Calculated properties

r2SCAN meta-GGA run on Sb substituting for Si at the Σ5 (210)[001] symmetric tilt grain boundary in fluorite NiSi2, most stable site, one solute atom per 1.30 nm² finished: solute-to-nearest-Ni distance for the Sb solute = 2.55 Å, solute-to-nearest-Si distance for the Sb solute = 2.64 Å, q_Bader of the Sb solute = 0.32 e, V_Voronoi of the Sb solute = 18.9 Å^3
transition-state theory on r2SCAN+rVV10 run on amorphous WO3 with 4.1 OH per nm² (a model of tungsten's native oxide), reaction O-H* + Hf(OiPr)4 → O-Hf(OiPr)3* + iPrOH (Hf(OiPr)4 = tetraisopropoxohafnium), 1.46 nm² cell, gas at 10 Pa (remark: this method missed its lab check on sticking probabilities; an upper limit; no saddle was found; one patch of a glass that a learned potential made) finished: log10 γ (γ = reaction probability per collision) at 250 °C = 0.0
HSE06 ΔSCF on r2SCAN geometries run on bixbyite In2O3, Na at the In position, charge -2, on the In site with 6 O at 2.18 Å, atom: O with 3 In at 2.07 to 2.16 Å and 1 Na at 2.34 Å, 2.3 Å from the defect (remark: such values missed their lab check) finished: O 1s binding energy shift with respect to the pristine bulk = -1.30 eV
a collision-limit estimate on ωB97M(2)//PBE0-D3(BJ) run on gas-phase reaction Ti(SH)4 → Ti(SH)3 + SH (remark: not checked against measurements) finished: log10 of an upper bound on the high-pressure rate constant in s⁻¹ at 200 °C = -15.4, log10 of an upper bound on the high-pressure rate constant in s⁻¹ at 300 °C = -9.4, log10 of an upper bound on the high-pressure rate constant in s⁻¹ at 400 °C = -5.3
HSE06 hybrid DFT run on oxygen vacancy in amorphous In–Ga–Zn–O (In:Ga:Zn = 4:2:3), EF at the CBM, referenced to ½O2 (remark: a learned potential made the glass; not checked against measurements; some of its traps are shallow in r2SCAN, and may ionise in a larger cell) finished: standard deviation of the formation energy over sites, charge state 0 = 0.33 eV
DFT (PBEsol) run on aluminum on Si sites in the tetragonal WSi2(110) / Ti-terminated TiN(111) coincidence interface, one solute per 0.71 nm² of interface, lattice-matched at 4:9 surface cells with a 0.2° twist, mismatch strain of 1.2% and 0.4% taken up by TiN (remark: the same calculation in r2SCAN missed its lab check; an idealized interface, with no sites tried inside the TiN; the conductor would break within itself first) finished: change in ideal work of separation per segregant atom, Rice-Wang thermodynamic model, segregant on the WSi2 fracture surface (negative if embrittling) = -0.24 eV
LAK on r2SCAN geometries run on amorphous oxide with a metal composition of In:Ga:Zn = 5:1:6, O atom (bonded to 2 In and 2 Zn at 1.92 to 2.26 Å), quenched sample no. 4, free of defects (remark: such values missed their lab check; a learned potential made the glass; the sign means little, as η is near 1) finished: ¹⁷O quadrupolar coupling constant C_Q = -1.87 MHz
optB88-vdW//r2SCAN+rVV10 run on methylated amorphous SiO2 with 2.8 Si-CH3/nm² and 1.4 OH/nm² (model of SiOCH), reaction O-H* + CoCp2 → O-Co(C5H5)* + CpH (CoCp2 = bis(cyclopentadienyl)cobalt) at a full inhibitor layer of acetic acid (bound by AcOH + OH* → C2H3O2* + H2O; 0.7 per nm²), in-plane cell area 1.45 nm² (remark: not checked against measurements; one patch of a glass that a learned potential made; the slab may have a lower form) finished: reaction energy from the separated reactants to the adsorbed products = -0.01 eV, ΔEr for non-interacting reactants going to non-interacting products = 1.23 eV
r2SCAN meta-GGA run on amorphous oxide with a metal composition of In:Ga:Zn = 2:1:1, In atom (bonded to 5 O; 2.76 Å from the defect) at an O vacancy holding two H (charge +2; as one H on metal and a hydroxyl; the missing O was bonded to 3 In; nearest metals In at 1.9 Å, In at 2.1 Å, In at 2.3 Å, In at 3.1 Å and Ga at 3.3 Å) (remark: such values missed their lab check, which had only other elements; a learned potential made the glass) finished: C_Q (e²qQ/h) of ¹¹⁵In = -207 MHz, asymmetry parameter η of the electric field gradient tensor = 0.36
DFT-LDA run on silicon-doped Hf0.5Zr0.5O2 in the polar Pca2_1 phase, Si on 6.25% of cation sites, film orientation (001), biaxial strain -3%, one Hf15Zr15Si2O64 SQS, switching path: uniform, polar ↔ spacer layer swap (remark: the same calculation in r2SCAN+rVV10 missed its lab check; real films switch at far lower fields) finished: forward intrinsic coercive field (maximum-slope estimate from the switching path) = 19.2 MV/cm, intrinsic coercive field from the maximum slope of the switching path, backward = 15.1 MV/cm
r2SCAN+rVV10 run on substrate-free HfO2 film 4 cation layers thick, cut parallel to the (001) plane of the tetragonal P42/nmc crystal, hkl in the 3.6 × 3.6 × 5.2 Å cell setting, 2 H2O/25 Å² adsorbed on each face (remark: not checked against measurements; the film left that phase as it relaxed, and what it became depends on the search) finished: percentage change from bulk in the separation of cation layers 1 and 2 (labelled from the surface inwards, mean of upper and lower faces) = 2.0 %, percentage change from bulk in the separation of cation layers 2 and 3 (labelled from the surface inwards, mean of upper and lower faces) = 1.4 %
scalar-relativistic LDA run on Re + Au system (two neutral atoms in free space), zero of energy at infinitely separated atoms, lowest electronic state obtained (remark: not checked against measurements; lacks spin-orbit coupling, which matters here) finished: interaction energy at a separation of 1.8 Å = 5.147 eV, interaction energy at a separation of 2 Å = -0.181 eV, interaction energy at a separation of 2.2 Å = -2.105 eV, interaction energy at a separation of 2.4 Å = -2.701 eV
rev-vdW-DF2 run on SiH2Cl2(a) → SiH2Cl(a) + Cl(a) on the Si-terminated (111) face of CoSi2 (remark: not checked against measurements) finished: energy change of the surface reaction, each species adsorbed on its own = -0.74 eV
r2SCAN meta-GGA run on Ag (Fm-3m), Cu on Ag's site next to a vacancy of Ag, in the lowest form on its migration path (remark: a rival form or path lies close; the same calculation in PBEsol missed its lab check) finished: isotropic elastic dipole (positive for lattice expansion) = -7.2 eV
a collision-limit estimate on ωB97M(2)//PBE0-D3(BJ) run on gas-phase reaction SnH3(OiPr) → SnH2(OiPr) + H (remark: not checked against measurements) finished: log10 of an upper bound on the high-pressure rate constant in s⁻¹ at 200 °C = -17.5, log10 of an upper bound on the high-pressure rate constant in s⁻¹ at 300 °C = -11.5, log10 of an upper bound on the high-pressure rate constant in s⁻¹ at 400 °C = -7.3
r2SCAN meta-GGA run on amorphous In-Ga-Zn oxide (In:Ga:Zn = 4:1:1), O atom (bonded to 2 In and 1 Ga; 2.95 Å from the defect) at interstitial H (charge -1; as a hydroxyl; nearest metals In at 2.3 Å, Zn at 2.4 Å, In at 2.6 Å, In at 2.7 Å and In at 3.4 Å) (remark: not checked against measurements; a learned potential made the glass; it may ionize in a larger cell; metals trap two of the electrons, and in HSE06 such forms are almost never as stable as charge +1; includes a lasting rearrangement of the glass; without the cell's charged background, about 0.2 eV higher per unit of positive charge; with the core hole its sign may differ) finished: initial-state O 1s core-level shift (CLS) from the mean O binding energy in the defect-free film = -0.14 eV, O 1s binding energy shift in the initial-state approximation, relative to the same atom without the defect = -0.16 eV
detailed balance with unit sticking on optB88-vdW//rev-vdW-DF2 run on HBr/Mo(321) (remark: the same calculation in rev-vdW-DF2 missed its lab check on binding energies) finished: log10 of the desorption rate constant in s⁻¹ at 200 °C = 8.8, log10 of the desorption rate constant in s⁻¹ at 300 °C = 9.8, log10 of the desorption rate constant in s⁻¹ at 400 °C = 10.5
rev-vdW-DF2 run on adsorbed cyclo[C(CH2)CHCHCHCH] on the Si-terminated PtSi(011) surface (axes b < a < c) finished: adsorption-induced change in zero-point energy = 0.06 eV, net Bader charge of the adsorbate = -1.06 e, work function change upon adsorption at one adsorbate per 1.58 nm² = -0.34 eV, highest harmonic vibrational frequency of the adsorbate = 3134 cm-1
CCSD(T)//ωB97X-D3(BJ) run on reaction CF2ICF2I(g) + e⁻ → CF2ICFI⁻(g, weakly bound fragment complex) + F(g), parent molecule: tetrafluoro-1,2-diiodoethane (remark: not checked against measurements) finished: thermochemical threshold at 0 K = 1.54 eV
ωB97X-D3(BJ) run on gaseous MoCl(NH2)⁻, sextet, anion of: amidochloromolybdenum (remark: a ground state's spin is unsure) finished: ZPVE = 0.645 eV, smallest harmonic wavenumber = 70 cm-1, maximum harmonic vibrational wavenumber = 3594 cm-1
ωB97M-V/SMD//B3LYP-D4 run on second transition state (TS2) on the pathway in which HF2⁻ attacks Si(OH)F2-OSiH3 (a cluster representing SiO2) in water and breaks its Si–O bond, 6 further explicit waters, etchant at 1 mol/L, associative path; at this point: Si-F forms and H transfer finished: Si–O(leaving group) Wiberg bond index = 0.64, IAO charge on the central Si atom = 1.97 e, IAO atomic charge on the departing O atom = -1.04 e, Si-F WBO (bond being formed) = 0.12
LAK on r2SCAN geometries run on amorphous oxide with a metal composition of In:Ga:Zn = 1:2:1, In atom (bonded to 4 O at 1.98 to 2.14 Å), quenched sample no. 2, free of defects (remark: such values missed their lab check, which had only other elements; a learned potential made the glass) finished: C_Q (e²qQ/h) of ¹¹⁵In = -342 MHz
HSE06 (relaxed in HSE06) run on oxygen vacancy (V_O) in amorphous indium zinc oxide with In:Zn = 2:1, 168-atom cell, configuration 1, Fermi energy at the conduction band edge, ½O2 reference (remark: a learned potential made the glass; not checked against measurements) finished: formation energy of the most stable site plus percolation barrier for migration, charge +2 = 2.30 eV
HSE06 hybrid DFT run on 4H-SiC, Mn at the Si position, 4H polytype, charge 0, spin 3/2, on the hexagonal site of Si, about C3v symmetry, nucleus: C with 4 Si at 1.87 to 1.89 Å, 4.76 Å from the atom with the most spin, mean of 3 alike (remark: may be spin-contaminated) finished: isotropic HFCC for ¹³C = 1.82 MHz, anisotropic ¹³C HFC A_aniso (A∥ = A_iso + 2A_aniso) = 0.31 MHz, Voronoi spin population of the atom = 0.005 electrons, PAW-sphere s spin population of the atom = 0.001 electrons, p-projected spin magnetization within the atom's PAW sphere = 0.002 electrons
PBE0-D3(BJ)//ωB97X-D3(BJ) run on Nb⁻ + Cl channel of DEA to gaseous NbCl (remark: not checked against measurements; an atom's spin-orbit lowering may be too small) finished: thermochemical threshold at 0 K = 3.97 eV
transition-state theory on r2SCAN+rVV10 run on bare TiN(100) slab, bis(tert-butylimido)bis(dimethylamido)molybdenum adsorbed on a full inhibitor layer of butanethiol (bound by BuSH → C4H9S* + ½ H2; 5.6 per nm²), less one molecule per cell,, 1.78 nm² supercell, gas pressure 10 Pa (remark: not checked against measurements; its electronic state is in doubt; the reference layer relaxed to a lower form; with estimated vibrations) finished: log10 of the fractional coverage of physisorbed or chemisorbed intact molecules in equilibrium with the gas at 250 °C, not counting reactions = -9.7
rev-vdW-DF2 run on SiN* on Si-terminated NbSi2(10-12) finished: net Bader charge of the adsorbate = -1.22 e, work function change upon adsorption at one adsorbate per 1.53 nm² = -0.08 eV, highest harmonic vibrational frequency of the adsorbate = 759 cm-1
HSE06-D3(BJ)//r2SCAN+rVV10 run on a-Si3N4 with 4.3 NH2/nm² and 4.3 NH/nm², reaction N-H* + HfCl4 → N-HfCl3* + HCl at a full inhibitor layer of 1,2-ethanedithiol (bound by ethanedithiol + NH2* → C2H5S2* + NH3; 3.4 per nm²), in-plane cell area 1.16 nm² (remark: not checked against measurements; its edge-sharing tetrahedra may be unusually reactive; one patch of a glass that a learned potential made; the reference layer relaxed to a lower form; the slab has a lower form) finished: ΔEr for non-interacting reactants going to non-interacting products = 0.09 eV
optB88-vdW on rev-vdW-DF2 geometries run on pristine Cu(100), ordered monolayer of the carboxylic acid C12H24O2 (R-COOH → RCOO* + ½ H2, R = undecyl), grafting density 3.94 molecules/nm², 1 per simulation cell (remark: this kind of calculation missed its lab check; such changes were mostly too negative; noisy by about 0.05 eV) finished: coating-induced work function change = -0.81 eV
DD-RSH-CAM run on B-Ta2O5, As at the O position, 8f Wyckoff site, 2 Ta neighbours, mean distance 1.92 Å (remark: this method missed its lab check) finished: transition level ε(+3/-1) measured from the VBM = 4.47 eV, transition level ε(+3/-1) measured down from the CBM = 1.19 eV
r2SCAN meta-GGA run on AlZr (Cmcm), missing Zr atom finished: Ω_rel (supercell size: 192 sites) = -5.1 Å^3, distance from the vacancy to the nearest Al atom = 2.71 Å
HSE06 hybrid DFT run on O on N's site in a stack of amorphous SiO2 between TaN(001) electrodes with 4.0 more O per nm², 6-fold Ta-coordinated site in the electrode, 3.5 Å from interface 2, 8.0×10¹³ cm⁻² (remark: one site in one model; the defect moves or rebonds away from this site) finished: charge state of the O atom by Bader charge partitioning = -1.35 e